With PBEsol on HSE06 geometries, we obtain for Tc replacing Zr (Tc<sub>Zr</sub>) in baddeleyite (ZrO<sub>2</sub>) (charge -3, spin 1, about C1 symmetry, nucleus: Zr with 7 O at 2.05 to 2.29 Å, 3.19 Å from the atom with the most spin) (remark: this charge is never the stable one; the ground state is unsure) a net unpaired spin inside the atomic Voronoi polyhedron of 0.008 electrons.

With r²SCAN on HSE06 geometries, we obtain for the Hf-vacancy pair (Hf<sub>Al</sub>–Vac<sub>Al</sub>) in 2H-AlN (charge -1, spin 1/2, about C1 symmetry, nucleus: Hf with 5 N at 1.93 to 2.54 Å, part of the defect, 4.3 Å from the atom with the most spin) a net unpaired spin inside the atomic Voronoi polyhedron of 0.001 electrons.

With PBEsol on HSE06 geometries, we obtain for F on O's site next to F on O's site in HfZrO4 (Pc) (polar orthorhombic phase, Hf and Zr in alternate (001) planes, charge -1, spin 1/2, on the O site with 1 Hf and 2 Zr at a mean 2.11 Å and the O site with 1 Hf and 2 Zr at a mean 2.11 Å, about C1 symmetry, nucleus: F with 1 Hf at 2.11 Å and 2 Zr at 2.14 to 2.32 Å, part of the defect, 2.32 Å from the atom with the most spin) (remark: this charge is never the stable one) a net unpaired spin inside the atomic Voronoi polyhedron of 0.046 electrons.

Calculations on the Ba-S pair (Ba<sub>Hf</sub>–S<sub>O</sub>) in m-HfO<sub>2</sub> (charge +1, spin 1/2, on the O site with 3 Hf at a mean 2.08 Å, about C1 symmetry, nucleus: Hf with 6 O at 2.02 to 2.22 Å and 1 S at 2.48 Å, 2.48 Å from the atom with the most spin) with DD-PBE0 on HSE06 geometries (remark: this charge is never the stable one) yield a net unpaired spin inside the atomic Voronoi polyhedron of 0.003 electrons.